ScICl (space group P1), +0.75% biaxial strain in the (001) plane by r²SCAN+D3(BJ) → total energy per atom referenced to zero strain 0.532 meV per atom, average in-plane normal stress (+ tensile, − compressive) 0.532 GPa
M'-lutetium tantalate, (010)-plane biaxial strain: -0.75% by PET-MAD-S 1.6+D3(BJ) (machine-learned potential) → total energy per atom referenced to zero strain 1.504 meV per atom, average in-plane normal stress (+ tensile, − compressive) -2.786 GPa
K2AuCuSe2 (space group C2/m), (010)-plane biaxial strain: -1.5% by MACE-MPA-0 (machine-learned potential) → total energy per atom referenced to zero strain 2.287 meV per atom, average in-plane normal stress (+ tensile, − compressive) -0.776 GPa
Pt6AgAu (space group P4/mmm), (001)-plane biaxial strain: -3% by GGA-PBEsol (remark: doubtful) → total energy per atom referenced to zero strain 23.36 meV per atom